* reaction C2H6* → 2 CH3* on Al-terminated θ-CuAl2(001): optB88-vdW//rev-vdW-DF2 (remark: not checked against measurements) reaction energy (each species adsorbed separately) -0.23 eV
* Si3N4/Al0.25Ga0.75N structure with polar interfaces, Si atom (bonded to 4 N at 1.65 to 1.77 Å; 3.1 Å from the defect's centre; 2.8 Å into the amorphous Si3N4 from the interface at the metal face (0001) of Al0.25Ga0.75N) at interstitial H (charge +1; 1.5 Å into the amorphous Si3N4 from the interface at the metal face (0001) of Al0.25Ga0.75N) in a stack: hybrid DFT (HSE06) (remark: one small model of the interface) intrinsic-atomic-orbital (IAO) charge of Si (ground state) 1.45 e
* the reaction CH3C(O)CH2O* → CH2C(O)CH2O* + H* on Cu(111): harmonic transition-state theory on r2SCAN+rVV10//rev-vdW-DF2 (remark: the same calculation in rev-vdW-DF2 missed its lab check on barriers) log10 of the forward rate constant in s⁻¹ (200 °C) 1.5, log10 of the forward rate constant in s⁻¹ (300 °C) 3.3, log10 of the forward rate constant in s⁻¹ (400 °C) 4.6, log10 of the backward rate constant in s⁻¹ (300 °C, per site at unit coverages) 5.6
* amorphous InGaZnO4, O atom (bonded to 1 In, 1 Ga and 1 Zn at 1.85 to 2.11 Å), defect-free, quenched sample 7: HSE06 on r2SCAN geometries (remark: such values missed their lab check; a learned potential made the glass) quadrupole coupling C_Q of ¹⁷O 6.12 MHz
* amorphous HfO2 sandwiched between Ti3AlC(001) electrodes, O atom (bonded to 3 Hf at 1.97 to 2.08 Å; 4.1 Å into the amorphous HfO2 from the electrode's outer plane) in a stack: r2SCAN ΔSCF (remark: atoms' shifts narrowly missed their lab check; one small model of the interface; the stack's own moments are left out; the shift's zero is unsure by a few tenths of an eV) core-level O 1s binding-energy shift (relative to the mean line 3 to 5.5 Å from the metal in the amorphous HfO2) -0.25 eV
* 4H-silicon carbide, (B_C–N_C) defect complex, 4H polytype, charge +1, spin 1/2, on the hexagonal site of C and the quasi-cubic site of C, about C1 symmetry, nucleus: Si with 3 C at 1.87 to 1.91 Å and 1 B at 1.98 Å, 1.98 Å from the atom with the most spin: hybrid DFT (HSE06) (remark: the isotropic part lacks core polarization) principal ²⁹Si hyperfine value (smallest in size) 11.3 MHz, principal ²⁹Si hyperfine value (middle in size) 13.4 MHz, principal ²⁹Si hyperfine value (largest in size) -22.9 MHz
* clean (001) face of TiSi2 in the C54 structure, surface Ti atom (bonded to 7 Si, and to N of the adsorbate; 0.1 Å below the adsorbate-free surface's top heavy atom) beside intact adsorbed N2, coverage 0.64 per nm²: r2SCAN ΔSCF on r2SCAN+rVV10 geometries (remark: its lab check passed, but had no case like this; the thin slab distorts; the surface is metastable, as it has a lower form; a bond of the surface opens) core-level Ti 2p3/2 binding-energy shift (relative to the substrate's own line) 0.36 eV, initial-state part of the Ti 2p3/2 shift (relative to the substrate's own line) 0.60 eV, final-state (screening) part of the Ti 2p3/2 shift (relative to the substrate's own line) -0.24 eV
* Sn-substituted Rh(111) (one host atom replaced in the top layer): BEEF-vdW on rescaled rev-vdW-DF2 geometries (remark: the same calculation in rev-vdW-DF2 missed its lab check on pure metals) substitution energy (Sn taken from solid α-Sn, Rh returned to solid Rh) -1.86 eV, segregation energy (from the like site 4.3 Å deep, negative if this site is favored) -1.31 eV
* decomposition step of surface-bound cyclic CH2CH2CH2CH2CH to cyclic CH2CH2CH2CHCH plus adsorbed H on Co/Si-terminated CoSi(100): harmonic transition-state theory on optB88-vdW//rev-vdW-DF2 (remark: the same calculation in rev-vdW-DF2 missed its lab check on barriers) log10 of the forward rate constant in s⁻¹ (200 °C) 7.2, log10 of the forward rate constant in s⁻¹ (300 °C) 8.3, log10 of the forward rate constant in s⁻¹ (400 °C) 9.0, log10 of the backward rate constant in s⁻¹ (300 °C, per site at unit coverages) 7.3
* gas-phase dissociative ionization e⁻ + SnMe3(OSiMe3) → SnMe3 + OSiMe3⁺ (rearranged) + 2 e⁻: r2SCAN-D4//ωB97X-D3(BJ) (remark: not checked against measurements) thermochemical threshold energy at 0 K 10.25 eV
* one K atom on free-standing monolayer 1T-TiS2 with two S vacancies, one in each face and as close as they can be: rev-vdW-DF2 on r2SCAN+rVV10 geometries (remark: not checked against measurements; the empty opening is metastable) barrier to pass through the sheet from where it lands 2.21 eV
* isolated neutral As–Cs diatomic system, lowest electronic state found, relative to the separate atoms: scalar-relativistic Hartree-Fock (remark: not checked against measurements) interaction energy (0.3 Å apart) 10607.3 eV, interaction energy (0.35 Å apart) 7217.1 eV, interaction energy (0.4 Å apart) 5020.5 eV, interaction energy (0.45 Å apart) 3538.8 eV, interaction energy (0.5 Å apart) 2581.5 eV, interaction energy (0.6 Å apart) 1477.3 eV
* gas-phase ion-pair formation e⁻ + Ru(PhEt)(C4H6) → Ru(PhEt)⁻ + 1,3-C4H6⁺ + e⁻, PhEt: ethylbenzene, ligand: butadiene: PBE0-D3(BJ)//ωB97X-D3(BJ) (remark: not checked against measurements) thermochemical threshold energy at 0 K 11.78 eV
* reaction Ti(N(CH3)2)2(NH2)Cl2* → Ti(N(CH3)2)2(NH2)Cl* + Cl* on N/Ti-terminated TiN(100): harmonic transition-state theory on r2SCAN+rVV10//rev-vdW-DF2 (remark: the same calculation in rev-vdW-DF2 missed its lab check on barriers) log10 of the forward rate constant in s⁻¹ (200 °C) 5.9, log10 of the forward rate constant in s⁻¹ (300 °C) 7.1, log10 of the forward rate constant in s⁻¹ (400 °C) 8.0, log10 of the backward rate constant in s⁻¹ (300 °C, per site at unit coverages) 5.7
* gas-phase dissociative ionization e⁻ + Zn(Me-amd)2 → Zn(Me-amd) + Me-amd⁺ (rearranged) + 2 e⁻, Me-amd: N,N'-dimethylacetamidinato: ωB97M-V//ωB97X-D3(BJ) (remark: not checked against measurements) thermochemical threshold energy at 0 K 11.89 eV
* an antiparallel bilayer of HfSe2 on ZrSe2 in AbC BaC stacking, sites lettered from the bottom, anions in capitals, strained to a common lattice: r2SCAN+rVV10 (remark: not checked against measurements) energy relative to AbC AcB stacking 2.21 meV per unit cell, interlayer spacing between the facing atomic planes 3.188 Å, electrostatic potential step (vacuum above minus below) -37.1 mV, interlayer shear mode of rigid layers 12.2 cm-1, interlayer breathing mode of rigid layers 28.5 cm-1, electron transfer from the lower layer to the upper 0.80 ×10¹² cm⁻²
* molybdenum, Cr_Mo: DFT (r2SCAN) (remark: the same calculation in PBEsol missed its lab check) relaxation volume -3.5 Å³, slope of the formation energy with tensile biaxial strain in the (110) plane 66 meV/%, slope of the formation energy with tensile strain under uniaxial stress along [100] 30 meV/%
* SrAg2Si2 in I4/mmm: r2SCAN with spin–orbit coupling + Boltzmann transport (remark: the same calculation in r2SCAN missed its lab check) electron mean free path at 295 K, as ρλ over the phonon-limited resistivity (along a) 14.6 nm, electron mean free path at 295 K, as ρλ over the phonon-limited resistivity (along c) 16.4 nm, current-weighted electron mean free path at 295 K (along a) 15.2 nm, current-weighted electron mean free path at 295 K (along c) 16.4 nm
* gas-phase reaction IrCp(CO)(NMe3) → IrCp(CO) + NMe3: PBE0-D3(BJ) Ir-N distance to the leaving ligand in the reactant 2.157 Å, total Wiberg-Mayer bond order to the leaving ligand 0.39, relaxed force constant of the bond that breaks 163 N/m, Bader charge on the leaving ligand in the reactant 0.18 e, electronic dissociation energy to unrelaxed fragments 193 kJ/mol
* P21/c HfO2 with 6.25% of the cations replaced by Ca, charge-balanced by O vacancies at 3.12% site concentration, stress-free, one quasi-random Hf30Ca2O62 cell: DFT (r2SCAN) (remark: not checked against measurements) theoretical band gap (counting any defect levels) 4.05 eV
* product complex (PC) of CH3C(O)OH(g) + Si(O)(OSiH3)3(g) → CH2C(O)OH(g) + Si(OH)(OSiH3)3(g), doublet; second reactant: a molecular model of a non-bridging oxygen, which is an Si-O radical; surface modeled: silica: ωB97M-V//ωB97X-D3(BJ) (remark: not checked against measurements) enthalpy at 298 K relative to the separated reactants -143.1 kJ/mol
* loss of one H atom from adsorbed CH3OH to the Al/Co-terminated CoAl(110) surface, leaving CH3O* and H*: optB88-vdW//rev-vdW-DF2 (remark: the same calculation in rev-vdW-DF2 missed its lab check) activation barrier from the adsorbed reactant 0.49 eV, energy of the transition state relative to the gas-phase reactant -0.17 eV
* amorphous SiO2 with 4.1 OH per nm², reaction phenol → OPh* + H* (by O-H scission, opening one of the surface's Si-O bonds), 1.45 nm² cell, gas at 10 Pa: transition-state theory on rev-vdW-DF2//r2SCAN+rVV10 (remark: this method missed its lab check on sticking probabilities; a lower path may exist; one patch of a glass that a learned potential made; the adsorbed and transition states count from slightly different forms of the surface; the slab has a lower form; with estimated vibrations) log10 of the rate constant of the reaction from the adsorbed state in s⁻¹ (250 °C) -0.8
* gas-phase reaction Ge(OtBu)4 + H2S → Ge(OtBu)3(SH) + tBuOH: PBE0-D3(BJ) (remark: not checked against measurements; the barrier from the reactants' complex may be much higher) activation enthalpy at 298 K (one step, from separated reactants) 90.6 kJ/mol, activation entropy at 298 K and 1 bar (one step, from separated reactants) -159 J/(mol K)
* a-SiCN:H (39 at.% H, Si36N22C28H54), reaction Si-H + H2S → Si-SH + H2 of one molecule with one Si-H bond, at one 1.5 Å bond picked for a low product, with the attacked Si bonded to 1 H, 1 N and 2 C, and the leaving H to 1 Si: rev-vdW-DF2 on r2SCAN+rVV10 geometries (remark: the same calculation in r2SCAN+rVV10 missed its lab check on reaction energies; the glass is a bond-switching model) reaction energy (from the free gas and the empty glass, with the by-product removed to the gas, negative if favourable) -0.83 eV
* F_i in a-In-Ga-O (In:Ga = 1:2), Fermi level at the conduction band minimum, against ½F2: hybrid DFT (HSE06) (remark: a learned potential made the glass; not checked against measurements) standard deviation over sites of the formation energy (charge -1) 0.29 eV
* tungsten mononitride in Pm-3m, Cu_i: DFT (r2SCAN) (remark: not checked against measurements) solution energy (against bulk Cu) 2.47 eV
* T2-molybdenum borosilicide, r2SCAN structure: DFT (r2SCAN) ballistic conductance per area (across the (001) plane) 0.780 ×10¹⁵ S/m², ballistic conductance per area (across the (100) plane) 0.678 ×10¹⁵ S/m², ballistic conductance per area (across the (110) plane) 0.681 ×10¹⁵ S/m², ballistic conductance per area (across the (101) plane) 0.734 ×10¹⁵ S/m², ballistic conductance per area (across the (111) plane) 0.717 ×10¹⁵ S/m²
* layer of Zr adatoms on Si-terminated ZrSi2(021) (lattice parameters c < a < b), 0.92 nm² cell: r2SCAN+rVV10//rev-vdW-DF2 (remark: not checked against measurements; the surface itself rearranges; may be too high, as it was run without spin; may be far too high, as forms that rebuild the surface were set aside) mean formation energy per adsorbate (14.2 per nm², against Zr(s)) 0.06 eV
* amorphous phase of In-Ga-Zn-O with 3:1:1 cation stoichiometry, In atom (neighbours O at 2.06, 2.09, 2.29 and 2.30 Å; H at 1.79 Å; nearest metal Zn at 3.14 Å; 1.79 Å from the defect) at an O vacancy holding one H (charge 0; as H on metal; the missing O was bonded to 4 In; nearest metals In at 2.1 Å, In at 2.1 Å, In at 2.6 Å, In at 2.6 Å and In at 2.9 Å): HSE06 on r2SCAN geometries (remark: a learned potential made the glass; it may ionize in a larger cell; this form is never the stable one in HSE06) net s spin on the atom (in its PAW sphere) 0.019 electrons, net p spin on the atom (in its PAW sphere) 0.015 electrons, net d spin on the atom (in its PAW sphere) 0.002 electrons
* amorphous phase of In-Ga-Zn-O with 3:2:1 cation stoichiometry, 10 O atoms (those within 4 Å of the defect) at an O vacancy (charge 0; the missing O was bonded to 2 In and 1 Zn; nearest metals In at 1.6 Å, In at 2.3 Å, Ga at 2.8 Å, Zn at 2.9 Å and Ga at 3.4 Å): DFT (r2SCAN) (remark: not checked against measurements; a learned potential made the glass) mean initial-state O 1s binding-energy shift (relative to the same atoms without the defect) 0.12 eV
* Σ83 (735)[11-2] symmetric tilt grain boundary in rock-salt TiC: DFT (PBEsol) (remark: not checked against measurements) work of separation 4.10 J/m²